## 2H-MoSe2 (P63/mmc) substitutionally doped with antimony to 6.7×10²⁰ cm⁻³ (2.08% of the selenium sites), bulk layered host, neutral dopants in periodic supercell geometry, lattice parameters held at undoped r2SCAN+rVV10 values, site sym. 3m
r2SCAN+rVV10 results
remark: not checked against measurements
mean nearest-neighbor distance of Sb: 2.733 Å
displacement of Sb from the lattice site: 0.26 Å
mean nearest-neighbor distance of the replaced atom in the undoped host: 2.530 Å